## Hf2ZrTiN4 (P4/mmm), O substituting for N (next to 4 Hf and 2 Zr), 1 in 16
optB86b-vdW+U results
density of states N(E) averaged over approximately E<sub>F</sub> ± 0.4 eV: 0.383 states/eV per atom

## Sc3HfCu2 (P4/mmm), (110) surface, 6.8 Å film
r²SCAN+SOC results
calculated electronic band gap: 0.00 eV

## Ru2PtAg (R3m), (11-20) surface, 4.1 Å film
BEEF-vdW results
E<sub>vac</sub> − E<sub>F</sub>: 4.78 eV

## ordered In<sub>0.5</sub>Al<sub>0.5</sub>As<sub>0.25</sub>Sb<sub>0.75</sub>(11-20) surface (P3m1), t<sub>film</sub> = 4.4 Å
EV93 results
ionization energy: 4.93 eV

## CaMg<sub>5</sub>Zn<sub>2</sub> (Immm)
HSE06 results
volume per atom: 23.0 A^3/atom

## ordered Sn<sub>0.25</sub>Si<sub>0.25</sub>Ge<sub>0.5</sub> (C222), Pb<sub>Si</sub> (site 2 of 2), with 8.33% lead
HSE06 results
calculated largest eigenvalue gap in the neighborhood of the Fermi level: 0.765 eV
calculated HOMO-LUMO gap: 0.765 eV

## AlBiS<sub>2</sub>(0 0 1) surface (P2/c), t<sub>film</sub> = 11.8 Å
TASK results
remark: doubtful
E<sub>vac</sub> − E<sub>F</sub>: 4.26 eV

## Sc2NiPtPd2ZnCd (I212121)
PBEsol results
density of states N(E) averaged over approximately E<sub>F</sub> ± 0.4 eV: 0.463 states/eV per atom
energy of mixing ΔE<sub>mix</sub> (reference states: Sc<sub>2</sub>Pt<sub>2</sub>Pd<sub>2</sub>ZnCd and Sc<sub>2</sub>Ni<sub>2</sub>Pd<sub>2</sub>ZnCd, both in space group P-4m2): 4.261 meV per atom

## Ga<sub>2</sub>AlSb<sub>3</sub> (P6<sub>3</sub>mc), V<sub>Sb</sub><sup>0</sup> (next to 3 Al and 1 Ga), supercell size: 36 atoms
HSE06 results
remark: doubtful
net magnetic moment of the simulation cell (spin only): 1 μ_B

## Hf<sub>2</sub>S (P6<sub>3</sub>/mmc), Y<sub>Hf</sub>, sublattice concentration 1/16
vdW-DF-C09 results
remark: doubtful: it includes the strain energy of another functional's geometry
ΔE<sub>sub</sub>: 0.03 eV

## In2Ga2AsSb3 (Amm2), Sn substituting for Ga (next to 4 Sb), 12.5% Sn
HSE06 results
calculated HOMO-LUMO gap: 0.000 eV

## Co3Pt2Al, (110) film, about 8 Å thick ({110} on the underlying tetragonal axes)
BLYP results
E<sub>vac</sub> − E<sub>F</sub>: 4.65 eV

## Dion–Jacobson CsBiNb₂O₇, neutral V_Nb, 44-atom supercell, referenced to the pure elements
r²SCAN+D3(BJ) results
defect formation energy: 13.07 eV

## Pb<sub>2</sub>ZnO<sub>2</sub>Cl<sub>2</sub> (C2/m), two-dimensional structure, 1 monolayer
rev-vdW-DF2 results
calculated electronic band gap: 3.32 eV

## TaGeTe<sub>4</sub> (Cmc2<sub>1</sub>), two-dimensional structure, layer count 2
rVV10 results
energy of cleavage: 0.45 J/m2

## Ba2Pd4As3Bi (C222), Ag substituting for Pd (site 2 of 3), 1 in 12
OFR2 results
remark: doubtful: it includes the strain energy of another functional's geometry
ΔE<sub>sub</sub>: 0.53 eV

## KAuC<sub>2</sub>(1 1 0) surface (P4/mmm), t<sub>film</sub> = 14.9 Å
BEEF-vdW results
specific surface energy: 0.20 J/m2

## HfAs (R3m)
HISS results
density of states N(E) averaged over approximately E<sub>F</sub> ± 0.4 eV: 0.188 states/eV per atom

## K<sub>4</sub>H<sub>3</sub>F(1 0 0) surface (I4/mmm), t<sub>film</sub> = 13.7 Å
SevenNet-0+D3(BJ) (machine-learned potential) results
specific surface energy: 0.24 J/m2

## CdSnSCl₂ (Cmcm, No. 63), substitutional selenium on the chlorine site (Se_{Cl}), 1 out of 12
r²SCAN+rVV10 results
net magnetic moment of the simulation cell (spin only): 1 μ_B
maximum local spin moment: 0.245 μ_B

## CoPt<sub>3</sub>(1 1 0) surface (P4/mmm), t<sub>film</sub> = 7.7 Å
LDA results
remark: doubtful: it includes the strain energy of another functional's geometry
specific surface energy: 2.81 J/m2

## ordered Ga<sub>0.5</sub>Al<sub>0.5</sub>P (C2/m)
r²SCAN results
volume per atom: 20.7 A^3/atom

## TiNbTe (P4/nmm)
HSE06+D3(BJ) results
density of states N(E) averaged over approximately E<sub>F</sub> ± 0.4 eV: 0.504 states/eV per atom

## Au<sub>2</sub>Sb(11-20) surface (P6<sub>3</sub>/mmc), t<sub>film</sub> = 4.2 Å
HSE06 results
remark: doubtful
E<sub>vac</sub> − E<sub>F</sub>: 4.85 eV